DFT results

| Formula | Symmetry | System | Theory | Remark | Surface energy σ [J m⁻²] | measured |
|---|---|---|---|---|---|---|
| InAlAsSb | R3m | (11-20) surface, 8.8 Å film | DFT (PBE) | - | 0.5 | - |
| Ti | P6/mmm | (10-10) surface, 18.5 Å film | MACE-MPA-0 (machine-learned potential) | - | 2.3 | Ti (phase not stated): mean surface energy 1.69 J/m² (at melting point) |
| Ag4Te3 | R-3m | (10-11) surface, 7.2 Å film | DFT (PBEsol) | - | 0.2 | - |
| trigonal ordered Mg0.5Zn0.5O(11-20) | No. 156 | film 4.9 angstroms in thickness | rigid-ion Morse (force field) | - | 1.3 | - |
| wurtzite InAs(11-20) | No. 186 | film 8.6 angstroms in thickness | DFT (r2SCAN) | - | 0.5 | InAs (F-43m): surface energy 0.43 J/m² (single crystal, (110) face, indentation) |
| GeSiO4 | C2221 | (110) surface, 14.9 Å film | PW91 | doubtful: it includes the strain energy of another functional's geometry | 1.1 | - |
| Ga3As2Sb | Imm2 | (010) surface, 18.5 Å film | PBEsol+D3(BJ) | doubtful: it includes the strain energy of another functional's geometry | 1.0 | - |
| monoclinic ordered GaAs0.5P0.5(010) | No. 8 | film 5.9 angstroms in thickness | DFT (LDA) | doubtful: it includes the strain energy of another functional's geometry | 0.8 | - |
| hexagonal NbSi2(0001) | - | film 6.6 angstroms in thickness | PET-OMAD-S (machine-learned potential) | - | 2.1 | - |
| alpha-cristobalite SiO2 | P41212 | (001) surface, 10.6 Å film | DFT (PBE) | - | 1.9 | SiO2 (phase not stated): mean surface energy 0.287 J/m² |
| rhombohedral Ag(0001) | No. 166 | film 7.1 angstroms in thickness | DFT (PBEsol) | - | 1.0 | Ag (Fm-3m): mean surface energy 1.14 J/m² (crystal-vapor) |
| orthorhombic NbTiZrN3(010) | No. 44 | film 6.6 angstroms in thickness | DFT (PBEsol) | - | 1.5 | - |